K2LiVO4 (space group I-4, #82); DFT-r2SCAN; ε_s 8.9
RbCl (space group F-43m, #216); DFT-PBEsol; theoretical band gap E_g 4.59 eV; vs experimental value: RbCl (Fm-3m): band gap 8.3 eV